Computed values

1. In5ZnCa (P4/mmm): AM05 volume 24 Å³/atom